Within r²SCAN+rVV10, the reaction Ge-Se + NH3 → Ge-NH2 + H-Se of one molecule with one Ge-Se bond in vitreous GeSe (at one 2.4 Å bond picked as typical, with the attacked Ge bonded to 2 Se and 2 Ge, and the leaving Se to 2 Ge at an angle of 96° to the bond, with the molecule beside it, before it reacts) (remark: a learned potential made the glass; other bonds change too) is found to have a net charge on the attacked Ge by Bader partitioning of 0.42 e, a partial charge (Bader) on the leaving Se of -0.56 e, a Bader effective charge of the N atom originating from the molecule of -1.34 e and a QTAIM charge of the transferred H atom of 0.45 e.

The reaction Ge-Se + NH3 → Ge-NH2 + H-Se of one molecule with one Ge-Se bond in amorphous GeSe2 (at one 2.4 Å bond picked as typical, with the attacked Ge bonded to 4 Se, and the leaving Se to 2 Ge at an angle of 101° to the bond, in the product) was studied in r²SCAN+rVV10 (remark: a learned potential made the glass), where its net charge on the attacked Ge by Bader partitioning equals 1.30 e, its partial charge (Bader) on the leaving Se equals -0.24 e, its Bader effective charge of the N atom originating from the molecule equals -1.34 e and its QTAIM charge of the transferred H atom equals -0.02 e.

The reaction Ge-S + H2 → Ge-H + H-S of one molecule with one Ge-S bond in vitreous GeS2 (product of attack on a representative 2.22 Å Ge–S bond, attacked Ge initially coordinated by 4 S, leaving S by 2 Ge at 106° to that bond) was studied in r²SCAN+rVV10 (remark: a learned potential made the glass), where its net charge on the attacked Ge by Bader partitioning equals 1.39 e, its partial charge (Bader) on the leaving S equals -0.31 e, its QTAIM charge of the molecule's attacking H atom equals -0.24 e and its QTAIM charge of the transferred H atom equals -0.01 e.

Within r²SCAN+rVV10, the reaction Ge-O + CH3OH → Ge-OCH3 + H-O of one molecule with one Ge-O bond in vitreous GeO2 (no molecule present yet, one scissile bond of 1.77 Å chosen for a low-energy TS, Ge to be attacked linked to 4 O, leaving-group O linked to 2 Ge at 124° to that bond) (remark: a learned potential made the glass) is found to have a net charge on the attacked Ge by Bader partitioning of 2.50 e and a partial charge (Bader) on the leaving O of -1.25 e.